compound & case & theory & K–S nearest-neighbour bond length for charge 0 [Å] & off-centre displacement of the K atom at charge 0 [Å] & K–S nearest-neighbour bond length for charge -1 [Å] & off-centre displacement of the K atom at charge -1 [Å] & K–S nearest-neighbour bond length for charge -2 [Å] & off-centre displacement of the K atom at charge -2 [Å] \\
\hline
3R-MoS$_{2}$ & K dopant on a Mo site & DD-RSH-CAM & 2.62 & 0.86 & 2.70 & 0.11 & 2.68 & 0.20 \\